Q: What does PBEsol at r2SCAN's lattice give for P substituting for Si adjacent to Mg substituting for Si in β-trisilicon tetranitride (q = -1, point group C1) (remark: further local modes may be missing)?
A: The bond length P-N (the shortest at the defect) is 1.575 Å.